Computed values

| crystal | case | theory | shortest O-Ti bond length between adsorbate and surface [Å] |
|---|---|---|---|
| SiMe3(OEt) adsorbed on bare TiN(100) | coverage 0.86 per nm², intact | vdW-DF2 | 2.62 |